DFT results

PBEsol+DMFT gives Mg3HfTi2Ag6 in Cmmm (same cell size and shape as Mg3HfTi2Pd6) a largest screened d-shell local moment in the paramagnetic phase of 0.825 μ_B, a maximum equal-time d-shell moment of 1.840 μ_B and a quasi-particle mass in units of the bare band mass of 1.604. PBEsol+DMFT gives Fe6PtNi in Fm-3m (under biaxial strain of +2.25% in the (110) plane, other dimensions fixed) a largest screened d-shell local moment in the paramagnetic phase of 2.062 μ_B and a maximum equal-time d-shell moment of 2.522 μ_B. PBEsol+DMFT predicts that Hf5Ti3Mo6 in Pm has a largest screened d-shell local moment in the paramagnetic phase of 0.305 μ_B, a maximum equal-time d-shell moment of 1.790 μ_B and a quasi-particle mass in units of the bare band mass of 1.121. PBEsol+DMFT gives LuMn2Sn2 in I4/mmm ((100) in-plane biaxial strain of -4.5%) (remark: not the ground state) a largest screened d-shell local moment in the paramagnetic phase of 2.894 μ_B and a maximum equal-time d-shell moment of 3.203 μ_B. PBEsol+DMFT gives Pt3PdNi4 in Pmm2 a largest screened d-shell local moment in the paramagnetic phase of 0.404 μ_B, a maximum equal-time d-shell moment of 1.059 μ_B and a quasi-particle mass in units of the bare band mass of 1.899. PBEsol+DMFT gives Cr2MoVN4 in P3m1 (P3m1-ordered, unlike-pair fraction 9%) a largest screened d-shell local moment in the paramagnetic phase of 0.607 μ_B, a maximum equal-time d-shell moment of 1.991 μ_B and a quasi-particle mass in units of the bare band mass of 1.463. PBEsol+DMFT predicts that TcPt3O6 in Cmmm ((010) in-plane biaxial strain of +1.5%) has a largest screened d-shell local moment in the paramagnetic phase of 0.051 μ_B, a maximum equal-time d-shell moment of 1.123 μ_B and a quasi-particle mass in units of the bare band mass of 1.016. PBEsol+DMFT predicts that NiAs-type CrS in P63/mmc (on the lattice of NbS) has a largest screened d-shell local moment in the paramagnetic phase of 3.762 μ_B and a maximum equal-time d-shell moment of 3.929 μ_B. PBEsol+DMFT predicts that MgCo3V4O12 in Im-3 has a largest screened d-shell local moment in the paramagnetic phase of 2.794 μ_B and a maximum equal-time d-shell moment of 2.847 μ_B. PBEsol+DMFT predicts that YRh2Al2 in I4/mmm (same cell size and shape as YCo2Al2) has a largest screened d-shell local moment in the paramagnetic phase of 0.045 μ_B, a maximum equal-time d-shell moment of 1.095 μ_B and a quasi-particle mass in units of the bare band mass of 1.031. PBEsol+DMFT gives VSnSe2Te2 in P2/m (remark: not the ground state) a largest screened d-shell local moment in the paramagnetic phase of 1.181 μ_B, a maximum equal-time d-shell moment of 2.124 μ_B and a quasi-particle mass in units of the bare band mass of 1.802. PBEsol+DMFT predicts that L12 FePd3 in Pm-3m has a largest screened d-shell local moment in the paramagnetic phase of 3.017 μ_B and a maximum equal-time d-shell moment of 3.121 μ_B.